Computed values

Q: What does HSE06 give for InSiSe<sub>3</sub> (P-31m)?
A: The theoretical E<sub>g</sub>^dir is 2.00 eV and the bandgap calculated with spin–orbit coupling (SOC) is 1.45 eV.

Q: What does r2SCAN+rVV10 give for Mg<sub>2</sub>HgZn<sub>2</sub>Se<sub>5</sub> (I-4m2)?
A: The shear modulus is 20 GPa and the Young's modulus is 53 GPa.

Task: estimate the r2SCAN+rVV10 result for double perovskite NaLa<sub>2</sub>TaO<sub>6</sub>.
Answer: magnetization M 0.00 μB per atom

Task: estimate the r²SCAN result for the (111) Heusler Ni<sub>2</sub>MnSn surface (Fm-3m).
Answer: workfunction 3.83 eV

Q: What does rev-vdW-DF2 give for Bi<sub>2</sub>SnTe<sub>4</sub> (R-3m)?
A: The magnetization M is 0.00 μB per atom.

Task: estimate the r²SCAN result for the (013) surface of CoNi2 (Immm).
Answer: workfunction 4.94 eV

Task: estimate the r2SCAN+rVV10 result for La<sub>2</sub>Bi<sub>4</sub>O<sub>9</sub> (C2).
Answer: theoretical electronic band gap 1.84 eV

Task: estimate the r²SCAN result for HfAu2 (I4/mmm) (remark: the magnetic order is undecided).
Answer: highest magnetic moment on any atom 0.09 μ_B, μ_0M_s 0.04 T and absolute DOS spin polarization at E<sub>F</sub> 27 %